Pb4HgS5 (I4, No. 79) by WC -> electron effective mass m* 0.22 m₀